{"formula": "bare Co(0001)", "case": "surface Co atom (bonded to 9 Co, and to O and Mo of the adsorbate; 0.1 Å below the adsorbate-free surface's top heavy atom) beside the adsorbed product of the step MoO2Cl* → MoO2* + Cl* (earlier: MoO2Cl2 dissociates at its bond to Cl), coverage 1.19 per nm²", "xc": "r²SCAN on r²SCAN+rVV10 geometries", "remark": "the product may have lower forms", "Bader charge of Co (ground state) [e]": 0.06, "Bader charge of Co (with the core hole, counting its charge) [e]": -0.06, "local spin moment of Co (ground state) [μB]": 1.82, "local spin moment of Co (with the core hole) [μB]": 0.48}
{"formula": "amorphous Al2O3 with 7.2 OH/nm²", "case": "bis(ethylcyclopentadienyl)ruthenium adsorbed on a full inhibitor layer of acetylacetone (enol) (bound by Hacac + OH* → C5H7O2* + H2O; 3.6 per nm²), 1.11 nm² supercell", "xc": "optB88-vdW//r²SCAN+rVV10", "remark": "not checked against measurements; crowded by its periodic images; one patch of a glass that a learned potential made; the slab has a lower form", "molecular adsorption energy (negative if bound) [eV]": -0.96}
{"formula": "elementary step CH3NH2* + * → CH3* + NH2* on Ru(0001)", "xc": "r²SCAN+rVV10//rev-vdW-DF2", "remark": "the same calculation in rev-vdW-DF2 missed its lab check", "activation barrier from the adsorbed reactant [eV]": 2.07, "energy of the transition state relative to the gas-phase reactant [eV]": 0.55}
{"formula": "Nb-substituted C54-TiSi2(111) (Si-terminated, one Si → Nb, site depth 3.1 Å)", "case": "lattice parameters a < b < c", "xc": "rev-vdW-DF2", "remark": "this method missed its lab check on pure metals; the clean surface is partly reconstructed", "substitution energy (Nb taken from solid Nb, Si returned to solid Si) [eV]": 0.91, "segregation energy (from the like site 4.4 Å deep, negative if this site is favored) [eV]": -0.55}
{"formula": "Mo(CO)(NO) adsorbed on the Mo (110) facet", "xc": "rev-vdW-DF2", "net Bader charge on the adsorbate [e]": -1.92, "work function change on adsorption (one adsorbate per 1.12 nm²) [eV]": -0.06, "highest harmonic wavenumber of the adsorbate [cm-1]": 1219}
{"formula": "non-polar orthorhombic (Pbcn) HfO2 with Si on 3.12% of the cation sites", "case": "stress-free, one quasi-random Hf31SiO64 cell", "xc": "HSE06 on r²SCAN+rVV10 geometries", "remark": "not checked against measurements", "theoretical band gap (counting any defect levels) [eV]": 6.19}
{"formula": "elementary step CHCC(O)CHC* + * → CCHCO* + CHC* on Ir(211)", "xc": "rev-vdW-DF2", "remark": "not checked against measurements", "reaction energy (each species adsorbed separately) [eV]": -0.76}
{"formula": "In2O3 with an amorphous structure", "case": "O atom (bonded to 4 In; 3.42 Å from the defect) at an O vacancy holding one H (charge -1; as H on metal; the missing O was bonded to 3 In; nearest metals In at 1.8 Å, In at 1.9 Å, In at 2.2 Å, In at 3.5 Å and In at 3.5 Å)", "xc": "LAK on r²SCAN geometries", "remark": "such values missed their lab check; a learned potential made the glass; it may ionize in a larger cell; metals trap two of the electrons, and in HSE06 such forms are almost never as stable as charge +1", "quadrupole coupling C_Q of ¹⁷O [MHz]": 1.38}
{"formula": "low-density amorphous InGaZnO4 (5.24 g/cm³)", "case": "O atom (bonded to 1 In, 1 Ga and 1 Zn at 1.85 to 2.11 Å), quenched structure 5, no defects", "xc": "LAK on r²SCAN geometries", "remark": "such values missed their lab check; a learned potential made the glass", "quadrupole coupling C_Q of ¹⁷O [MHz]": 5.27}
{"formula": "the transition state of the gas-phase protolysis In(CH3)3 + HCOOH → In(HCOO)(CH3)2 + CH4", "case": "singlet path", "xc": "ωB97X-D3(BJ)", "H-C distance (forming bond) [Å]": 1.47, "H-C Mayer bond order (forming bond)": 0.42}
{"formula": "gas-phase reaction Al(CH3O)(CH3)2 → Al(CH3)2 + CH3O", "xc": "r²SCAN+rVV10//PBE0-D3(BJ)", "remark": "not checked against measurements", "reaction enthalpy at 298 K [kJ/mol]": 460.2}
{"formula": "h-BN", "sg": "P63/mmc", "case": "vacancy of B next to a vacancy of N, at the measured lattice, charge -1, spin 1/2, about C2v symmetry, nucleus: N with 3 B at 1.43 to 1.47 Å, 2.49 Å from the atom with the most spin, mean of 2 alike", "xc": "DFT-HSE06", "isotropic ¹⁴N hyperfine coupling a [MHz]": 7.04, "axial ¹⁴N hyperfine coupling b (A∥ = a + 2b) [MHz]": 1.13, "quadrupole coupling eQVzz/h of ¹⁴N [MHz]": -0.05, "net spin on the atom (in its Voronoi cell) [electrons]": 0.017, "net s spin on the atom (in its PAW sphere) [electrons]": 0.003, "net p spin on the atom (in its PAW sphere) [electrons]": 0.013}
{"formula": "O₂Si-back-bonded Si dangling bond near the SiO2/Si(001) interface of model 2", "case": "0.9 Å into the amorphous SiO2 from interface 1, total charge 0, reaction: Si• + HCl → Si-Cl + H", "xc": "r²SCAN+rVV10", "remark": "one path at one site in one model; not checked against measurements", "energy of the initial state relative to the neutral dangling bond alone and HCl in the gas [eV]": -0.42, "energy of the final state relative to the neutral dangling bond alone and HCl in the gas [eV]": -0.20, "reaction energy from separated reactants to separated products [eV]": -0.05}
{"formula": "SnMo6S8 Chevrel phase", "case": "r2SCAN-optimized geometry", "xc": "PBEsol + Boltzmann transport with a constant mean free path", "remark": "not checked against measurements", "transverse orbital magnetoresistance Δρ/ρ (averaged over three axes, with field times mean free path at 100 T nm) [%]": 2.0, "transverse orbital magnetoresistance Δρ/ρ (averaged over three axes, with field times mean free path at 1000 T nm) [%]": 51, "longitudinal orbital magnetoresistance Δρ/ρ (averaged over three axes, with field times mean free path at 100 T nm) [%]": 1.3, "longitudinal orbital magnetoresistance Δρ/ρ (averaged over three axes, with field times mean free path at 1000 T nm) [%]": 26}
{"formula": "zinc-blende GeSi", "sg": "F-43m", "case": "interstitial B", "xc": "DFT-HSE06", "remark": "this charge state isn't settled", "distance from the B atom to its nearest neighbour, Si (charge -1) [Å]": 1.98}
{"formula": "amorphous SiO2 with 4.1 OH/nm²", "case": "reaction O-H* + Zr(NMe2)4 → O-Zr(NMe2)3* + HNMe2 (Zr(NMe2)4 = tetrakis(dimethylamido)zirconium) at a full inhibitor layer of bis(dimethylamino)dimethylsilane (bound by SiMe2(NMe2)2 + H* → SiC4H12N* + C2H7N; 2.1 per nm²), less one molecule per cell,, lateral cell area 1.45 nm², under 10 Pa of gas", "xc": "transition-state theory on r²SCAN+rVV10", "remark": "not checked against measurements; an upper limit; one patch of a glass that a learned potential made; the reference layer relaxed to a lower form; the slab has a lower form; with estimated vibrations", "Arrhenius activation energy of desorption of the gaseous product (250 °C) [eV]": 0.60, "log10 of the prefactor of desorption of the gaseous product in s⁻¹ (250 °C)": 17.4, "log10 of the rate constant of desorption of the gaseous product in s⁻¹ (250 °C)": 11.6, "log10 of the reaction probability per collision (250 °C)": 0.0}